Calculated properties

optB88-vdW predicts that HfNb3In2 (P1) (-2% equibiaxial strain in (001)) has a calculated energy band gap of 0.00 eV.
HSE06+D3(BJ) gives C32H22CuN8O4S4 (P1) a calculated energy band gap of 1.55 eV.
HSE06 gives H4MnO2F2 (C2/m) a calculated energy band gap of 4.73 eV.
HSE06 gives Lu5N3O3 (Pmm2) a calculated energy band gap of 3.35 eV.
HSE06+D3(BJ) gives OCl2 (I41/amd) (at 0.5 GPa) a calculated energy band gap of 2.74 eV.
HSE06 predicts that magnesium tetraboride (Pnma) has a calculated energy band gap of 0.69 eV.
r2SCAN predicts that Hf3Zr2N4 (C2/m) (-2.4% equibiaxial strain in (001)) has a calculated energy band gap of 0.00 eV.
PBEsol gives Ge3Si2 (Imma) a calculated energy band gap of 0.36 eV. In the lab, Si0.4Ge0.6 (alloy, amorphous) shows an optical gap of 1.41 eV (film, hydrogenated alloy).
HSE06+D3(BJ) gives Zr2VS4Te2 (Cm) (+3% shear strain between [010] and [001]) a calculated energy band gap of 0.00 eV.
HSE06 predicts that Al6N4PAs (P3m1) has a calculated energy band gap of 0.00 eV.
PBEsol gives Hf2FeNi9 (P4/mmm) a calculated energy band gap of 0.00 eV.
HSE06 gives Ti2Ag (I4/mmm) (-2.25% [001] uniaxial strain) a calculated energy band gap of 0.00 eV.
optB88-vdW+SOC predicts that SrCoCuGa2 (P4/mmm) has a calculated energy band gap of 0.00 eV.
GW (G0W0@r²SCAN) predicts that Sr2Pb4O4BrCl3 (P1) (under biaxial strain of -3% in the (001) plane, other dimensions fixed) has a calculated energy band gap of 3.28 eV.
GLLB-SC gives Ba2PbS3 (P-3m1) (ordered P-3m1 structure with 17% unlike-atom pairs) a calculated energy band gap of 2.60 eV.
PBEsol predicts that AgInGa5 (P4/mmm) (-1.2% equibiaxial strain in (110)) has a calculated energy band gap of 0.00 eV.
TASK gives Ag2InO4 (I4_1/a) a calculated energy band gap of 0.00 eV.
PBEsol predicts that Mo2O3 (R-3c) (+2% uniaxial strain along [11-20], other dimensions held) has a calculated energy band gap of 0.00 eV.
optB88-vdW predicts that La3Rh2ZnGa2 (Amm2) has a calculated energy band gap of 0.00 eV.
HSE06 gives β-moly disilicide (P6_222) (+1.5% [0001] uniaxial strain) a calculated energy band gap of 0.59 eV.
HSE12 predicts that IrPt5 (C2/m) (at 16 gigapascals) has a calculated energy band gap of 0.00 eV.
HSE12s gives MgHgZn2TeSe3 (Cm) a calculated energy band gap of 1.85 eV.
r²SCANh gives Sc2TlInSe4 (P2/m) a calculated energy band gap of 1.01 eV.
HSE06+D3 gives C2HCl5 (P2_1/c) a calculated energy band gap of 6.51 eV.
r2SCAN predicts that Au2SnS2Se (Cmc2_1) has a calculated energy band gap of 1.65 eV.
HSE06@PBE predicts that KNaTa2O6 (Amm2) (+4.5% biaxial strain in the (001) plane) has a calculated energy band gap of 3.73 eV.
PBEsol predicts that NaCu2VS4 (P-42m) (uniaxially strained by +2.4% along [110], zero transverse strain) has a calculated energy band gap of 0.94 eV.
HSE06 predicts that LuLiSn2 (P4/nmm) has a calculated energy band gap of 0.00 eV.
HSE06 predicts that Pb2Cd2SnSe5 (P-1) (at 1 gigapascals) has a calculated energy band gap of 0.84 eV.
GW (G0W0@r²SCAN) predicts that Al6P4SbAs (C222) has a calculated energy band gap of 1.95 eV.
HSE06+D3(BJ) predicts that AsSe2 (C2/m) has a calculated energy band gap of 1.11 eV.
HSE06 gives CoCuO4 (Cmmm) a calculated energy band gap of 0.00 eV.